First-principles data

r2SCAN meta-GGA gives monoclinic lutetium oxide [C2/m] (no spin) a density of 10.29 g cm⁻³ and a cohesive energy per atom of 7.25 eV/atom. Experimentally, Lu2O3 (Ia-3) has a density of 9.42 g/cm³ (theoretical density).

r2SCAN meta-GGA predicts that TiV3N4 [Pm-3m] has a theoretical bandgap energy of 0.0 eV.

r2SCAN meta-GGA predicts that Co7Ge2 [Im-3m] has a shear modulus of 79 GPa and a modulus of elasticity in tension of 208 GPa.

diffusion Monte Carlo on cohesion (with LDA's fixed nodes) predicts that Sc4C3 [I-43d] has a DMC cohesive energy of 6.03 eV/atom.